DFT results

| Compound | Symmetry | System | Functional | Remark | Substitution energy [eV] |
|---|---|---|---|---|---|
| trigonal ordered Si0.5Ge0.5 | P3m1, no. 156 | Ge-site P (site 1 of 3), 1/12 substitution | SevenNet-l3i5 (machine-learned potential) | - | 0.1 |
| β-Ti3Au | - | Au-site Pt, 1/8 substitution | WC | doubtful: it includes the strain energy of another functional's geometry | -1.1 |
| orthorhombic ordered AgTaS1.5Te1.5 | Amm2, no. 38 | Ag-site Zn, 1/6 substitution | r²SCAN | doubtful: it includes the strain energy of another functional's geometry | -0.1 |
| tetragonal WO3 | P4/ncc, no. 130 | W-site Mo, 1/8 substitution | PBEsol | doubtful: the cells may differ in a second way, such as a distortion that only some of them made, so their differences needn't come from the stated change | 0.7 |
| rhombohedral ordered Mg0.5Zn0.5O | R3m, no. 160 | Mg-site Y (site 1 of 2), 1/8 substitution | PET-OMAD-S+D3(BJ) (machine-learned potential) | - | -0.7 |
| cubic Laves phase LuFe2 | - | Fe-site Ni, 1/16 substitution | PET-OMat-S (machine-learned potential) | - | -0.4 |
| Ta3Al5 | P4/mmm | Si substituting for Al (next to 6 Al and 6 Ta), 1 in 20 | LDA | doubtful: it includes the strain energy of another functional's geometry | 0.2 |
| Rb2SbCl6 | Fm-3m | S substituting for Cl, 1 in 24 | PET-MAD-S 1.6 (machine-learned potential) | - | 1.6 |
| tetragonal ZrVC2 | P4/mmm, no. 123 | C-site P (next to 4 V and 2 Zr), 1/16 substitution | r²SCAN | doubtful: it includes the strain energy of another functional's geometry | 0.0 |
| trigonal Sc5InN6 | P-3m1, no. 164 | In-site Sn, 1/4 substitution | MACE-MPA-0 (machine-learned potential) | - | 0.5 |
| tetragonal HfSnSi2O8 | I-4m2, no. 119 | Sn-site Sc, 1/4 substitution | PBEsol | doubtful: it includes the strain energy of another functional's geometry | -3.5 |
| trigonal Al5BN4P2 | P3m1, no. 156 | P-site As (3-fold site), 1/8 substitution | PBE+D3 | doubtful: it includes the strain energy of another functional's geometry | 0.8 |
| Nb4WCN4 | P3m1 | P substituting for C, 1 in 4 | r²SCAN | - | 0.9 |
| Zr2NbN3 | P-3m1 | B substituting for N (next to 6 Zr), 1 in 12 | PBEsol | - | 2.8 |
| marcasite-type RuSb2 | Pnnm | Bi substituting for Sb, 1 in 16 | PET-MAD-S 1.6+D3(BJ) (machine-learned potential) | - | 0.6 |
| cubic Zr3TaC4 | Pm-3m, no. 221 | Zr-site Hf, 1/12 substitution | r²SCAN+SOC | - | -0.2 |
| tetragonal ordered ZrGe0.5Si0.5O4 | P-4m2, no. 115 | Zr-site Al, 1/4 substitution | PBE | doubtful: it includes the strain energy of another functional's geometry | 4.1 |
| Ba2OI2 | Ibam | Cl substituting for O, 1 in 10 | r²SCAN | doubtful | 2.3 |
| hexagonal InGa2N3 | P6_3mc, no. 186 | Ga-site Sn (site 2 of 2), 1/12 substitution | r²SCAN | - | 2.2 |
| demicheleite-(I) (BiSI) | Pnma, no. 62 | S-site Cl, 1/8 substitution | PBE+D3(BJ) | - | 0.3 |
| hexagonal Fe7Ru | P-6m2, no. 187 | Fe-site Mo (site 3 of 3), 1/21 substitution | r²SCAN | doubtful: the cells may be in different spin or electronic states, so their differences needn't come from the stated change | -0.7 |
| cubic Ge3N4 | I-43d, no. 220 | N-site C, 1/16 substitution | PBE | doubtful: it includes the strain energy of another functional's geometry | 2.1 |
| trigonal Sc2InN3 | P-3m1, no. 164 | Sc-site Hf (site 1 of 2), 1/12 substitution | PET-OMat-S (machine-learned potential) | - | -0.3 |
| NiAs-type TiAs | P63/mmc | Fe substituting for Ti, under -0.8% of biaxial strain in the (0001) plane, 1 in 18 | PET-OMat-S (machine-learned potential) | - | 2.0 |